aluminium nitride, Ga–Li complex (Ga_Al–Li_Al), charge +1, spin 3/2, about Cs symmetry, nucleus: N with 2 Al at 1.89 Å, 1 Ga at 1.96 Å and 1 Li at 2.08 Å, 3.48 Å from the atom with the most spin; r2SCAN on HSE06 geometries; quadrupolar coupling constant C_Q for nitrogen-14: 4.43 MHz; integrated spin magnetization in the atom's Voronoi volume: 0.649 electrons
gallium mononitride, Ca substituting for Ga (Ca_Ga), charge 0, spin 1/2, about Cs symmetry, nucleus: N with 4 Ga at 1.93 to 1.96 Å, 2.89 Å from the atom with the most spin, mean of 2 alike; r2SCAN on HSE06 geometries; quadrupolar coupling constant C_Q for nitrogen-14: 0.30 MHz; integrated spin magnetization in the atom's Voronoi volume: 0.066 electrons
cubic boron nitride, C–S complex (C_B–S_N), charge +1, spin 1/2, about C3v symmetry, nucleus: N with 4 B at 1.53 to 1.58 Å, 4.39 Å from the atom with the most spin, mean of 3 alike; r2SCAN on HSE06 geometries (remark: the sign means little, as η is near 1); quadrupolar coupling constant C_Q for nitrogen-14: 0.43 MHz
β-trisilicon tetranitride (space group P6₃/m), Hf–Si complex (Hf_Si–Si_N), charge -2, spin 1/2, on the N site with 3 Si at a mean 1.74 Å, about C1 symmetry, nucleus: N with 3 Si at 1.70 to 1.81 Å, 4.16 Å from the atom with the most spin; r2SCAN on HSE06 geometries; quadrupolar coupling constant C_Q for nitrogen-14: -2.21 MHz; integrated spin magnetization in the atom's Voronoi volume: 0.054 electrons